Simulation summary

formula & symmetry & case & method & remark & A_iso(⁶⁹Ga) [MHz] & ⁶⁹Ga anisotropic hyperfine parameter b (A∥ = a + 2b) [MHz] \\
\hline
wurtzite gallium(III) nitride & - & pair made of B replacing Ga and Mn replacing Ga, charge 0, spin 2, about C1 symmetry, nucleus: Ga with 4 N at 1.94 to 1.96 Å, 3.24 Å from the atom with the most spin & PBEsol on HSE06 geometries & the isotropic part lacks core polarization & 18.7 & 1.39 \\
beta-gallia & C2/m & pair made of Be replacing Ga and Si replacing Ga, charge +1, spin 1/2, on the Ga site with 4 O at a mean 1.84 Å and the Ga site with 4 O at a mean 1.84 Å, about Cs symmetry, nucleus: Ga with 6 O at 1.92 to 2.08 Å, 4.2 Å from the atom with the most spin, mean of 2 alike & DD-PBE0 on HSE06 geometries & the isotropic part lacks core polarization & -3.00 & 0.22 \\
zinc-blende GaP & F-43m & P on Ga's site, charge +1, spin 1/2, about C3v symmetry, nucleus: Ga with 4 P at 2.36 Å, 5.87 Å from the atom with the most spin, mean of 3 alike & r²SCAN on HSE06 geometries & the isotropic part lacks core polarization; in a test radical the isotropic part was over 25% off the all-electron value & 40.2 & 2.11 \\
bixbyite indium sesquioxide & - & pair made of Ga replacing In and N replacing O, charge +3, spin 1, on the In site with 6 O at a mean 2.19 Å, about C1 symmetry, nucleus: Ga with 4 O at 1.89 to 1.97 Å and 1 N at 2.06 Å, part of the defect, 2.06 Å from the atom with the most spin & PBEsol on HSE06 geometries & the ground state is unsure; the isotropic part lacks core polarization & 85.2 & 13.5 \\